DFT results

Compound  Space group  Method  Hole effective mass (harmonic mean over directions) [m_0]
InMgF3  Pm-3m  DFT-r2SCAN  1.407